{"compound": "orthorhombic RbOH", "space_group": "Cmc2_1", "method": "r²SCAN", "ρ [g/cm³]": 3.61, "energy above the lowest-energy combination of other phases [meV atom⁻¹]": -194, "atomization energy per atom [eV per atom]": 3.38, "measured": "RbOH (P21/m): density = 3.203 g/cm³ (284 K)"}
{"compound": "monoclinic Li4HfTe2I4", "space_group": "P2/m", "method": "r²SCAN", "ρ [g/cm³]": 5.03, "energy above the lowest-energy combination of other phases [meV atom⁻¹]": 89, "atomization energy per atom [eV per atom]": 3.21}
{"compound": "orthorhombic AcTe3", "space_group": "Cmcm", "method": "r2SCAN+rVV10", "ρ [g/cm³]": 7.38, "energy above the lowest-energy combination of other phases [meV atom⁻¹]": 11, "atomization energy per atom [eV per atom]": 4.09, "DOS at the Fermi level [per eV per atom]": 0.20}
{"compound": "hexagonal Y2CI", "space_group": "P6_3/mmc", "method": "r²SCAN", "ρ [g/cm³]": 5.79, "energy above the lowest-energy combination of other phases [meV atom⁻¹]": -35, "atomization energy per atom [eV per atom]": 5.21, "DOS at the Fermi level [per eV per atom]": 0.57}
{"compound": "monoclinic PbZn(SCN)4", "space_group": "C2", "method": "r²SCAN", "ρ [g/cm³]": 2.76, "energy above the lowest-energy combination of other phases [meV atom⁻¹]": 309, "atomization energy per atom [eV per atom]": 4.62, "measured": "PbZn(SCN)4 (orthorhombic): density = 2.97 g/cm³"}
{"compound": "BaMgS4", "space_group": "P21/c", "method": "r²SCAN", "ρ [g/cm³]": 3.37, "energy above the lowest-energy combination of other phases [meV atom⁻¹]": 122, "atomization energy per atom [eV per atom]": 3.89}
{"compound": "cubic ThPtHg2", "space_group": "F-43m", "method": "r²SCAN", "ρ [g/cm³]": 15.18, "energy above the lowest-energy combination of other phases [meV atom⁻¹]": 159, "atomization energy per atom [eV per atom]": 3.68, "DOS at the Fermi level [per eV per atom]": 0.56}
{"compound": "tetragonal Na2MgSiSe4", "space_group": "I-42m", "method": "r2SCAN+rVV10", "ρ [g/cm³]": 3.76, "energy above the lowest-energy combination of other phases [meV atom⁻¹]": 16, "atomization energy per atom [eV per atom]": 3.57}
{"compound": "Sr2ClF3", "space_group": "P-3m1", "method": "r²SCAN", "ρ [g/cm³]": 4.24, "energy above the lowest-energy combination of other phases [meV atom⁻¹]": 63, "atomization energy per atom [eV per atom]": 5.12}
{"compound": "tetragonal Ba2FeNbO6", "space_group": "P4/mmm", "method": "r²SCAN", "ρ [g/cm³]": 6.41, "energy above the lowest-energy combination of other phases [meV atom⁻¹]": 15, "atomization energy per atom [eV per atom]": 6.06}
{"compound": "hexagonal NaSrSn", "space_group": "P6_3/mmc", "method": "r2SCAN+rVV10", "ρ [g/cm³]": 3.88, "energy above the lowest-energy combination of other phases [meV atom⁻¹]": 113, "atomization energy per atom [eV per atom]": 2.63, "DOS at the Fermi level [per eV per atom]": 0.81}
{"compound": "hexagonal Fe6GaAs", "space_group": "P-6m2", "method": "r²SCAN", "ρ [g/cm³]": 8.04, "energy above the lowest-energy combination of other phases [meV atom⁻¹]": 64, "atomization energy per atom [eV per atom]": 4.26, "DOS at the Fermi level [per eV per atom]": 0.48}
{"compound": "tetragonal SrCa3Zr4O12", "space_group": "P4_2mc", "method": "PBEsol", "ρ [g/cm³]": 4.86}
{"compound": "rhombohedral Na3TlF6", "space_group": "R3", "method": "r²SCAN", "ρ [g/cm³]": 4.50, "energy above the lowest-energy combination of other phases [meV atom⁻¹]": 3, "atomization energy per atom [eV per atom]": 3.67}
{"compound": "tetragonal LiPd4SiI3", "space_group": "P4/mmm", "method": "r2SCAN+rVV10", "ρ [g/cm³]": 6.69, "energy above the lowest-energy combination of other phases [meV atom⁻¹]": 97, "atomization energy per atom [eV per atom]": 3.74, "DOS at the Fermi level [per eV per atom]": 0.25}
{"compound": "monoclinic Rb3LuF6", "space_group": "P2_1/c", "method": "r²SCAN", "ρ [g/cm³]": 4.44, "energy above the lowest-energy combination of other phases [meV atom⁻¹]": -2, "atomization energy per atom [eV per atom]": 4.73}
{"compound": "SrBe2As2", "space_group": "P-3m1", "method": "r²SCAN", "ρ [g/cm³]": 4.44, "energy above the lowest-energy combination of other phases [meV atom⁻¹]": 15, "atomization energy per atom [eV per atom]": 3.75}
{"compound": "tetragonal KMg2BiTe", "space_group": "I4mm", "method": "r2SCAN+rVV10", "ρ [g/cm³]": 4.30, "energy above the lowest-energy combination of other phases [meV atom⁻¹]": 0, "atomization energy per atom [eV per atom]": 2.71}
{"compound": "HfRuSb", "space_group": "F-43m", "method": "r²SCAN", "ρ [g/cm³]": 10.75, "energy above the lowest-energy combination of other phases [meV atom⁻¹]": 58, "atomization energy per atom [eV per atom]": 5.67, "DOS at the Fermi level [per eV per atom]": 1.12}
{"compound": "UGa3", "space_group": "Pm-3m", "method": "r²SCAN", "ρ [g/cm³]": 9.63, "energy above the lowest-energy combination of other phases [meV atom⁻¹]": -65, "atomization energy per atom [eV per atom]": 3.89, "DOS at the Fermi level [per eV per atom]": 0.41, "measured": "density = 9.686 g/cm³ (Cu3Au type, X-ray density)"}
{"compound": "hexagonal ZrCuSn", "space_group": "P6_3mc", "method": "r²SCAN", "ρ [g/cm³]": 8.06, "energy above the lowest-energy combination of other phases [meV atom⁻¹]": 9, "atomization energy per atom [eV per atom]": 4.71, "DOS at the Fermi level [per eV per atom]": 0.39}
{"compound": "LiCH3S", "space_group": "P21/m", "method": "r2SCAN+D4", "ρ [g/cm³]": 1.12, "energy above the lowest-energy combination of other phases [meV atom⁻¹]": 88}
{"compound": "orthorhombic Hf3InH2", "space_group": "Ama2", "method": "r2SCAN+rVV10", "ρ [g/cm³]": 11.91, "energy above the lowest-energy combination of other phases [meV atom⁻¹]": 60, "atomization energy per atom [eV per atom]": 4.91, "DOS at the Fermi level [per eV per atom]": 0.72}
{"compound": "rhombohedral KZn2(BO3)Br2", "space_group": "R32", "method": "r²SCAN", "ρ [g/cm³]": 3.19, "energy above the lowest-energy combination of other phases [meV atom⁻¹]": -10, "atomization energy per atom [eV per atom]": 4.28}